First-principles data

self-consistent HSE06 on r2SCAN+rVV10 geometries run on slab of Pca2_1 Hf0.5Zr0.5O2(001) in contact on both sides with the Co face of short-circuited CoSi2(001) electrodes, 8 cation planes thick, ordered alloy, fluorite-type CoSi2 strained to fit the film, abrupt single-domain model, polarization counted from cubic fluorite (remark: the same calculation in HSE06 missed its lab check; the electrode is strained by up to 5.1%; sensitive to the k-mesh; a hybrid is unreliable in the metal) finished: hole SBH at the interface on the head side of the polarization vector = 2.18 eV